Computed values

| Compound | Space group | Method | Bulk modulus B [GPa] |
|---|---|---|---|
| monoclinic HgZn3S2Se2 | Cm, monoclinic | PET-OMAD-S (machine-learned potential) | 65 |
| tetragonal YScInN3 | I4mm, tetragonal | GGA-PBEsol | 178 |